Calculated properties

ordered CsAl₀.₅Ga₀.₅H₂ (Pm, #6) by LDA (remark: doubtful: it includes the strain energy of another functional's geometry) => ΔH_mix relative to CsAlH₂ (Cmcm) and CsGaH₂ (Cmcm) -5.168 meV atom⁻¹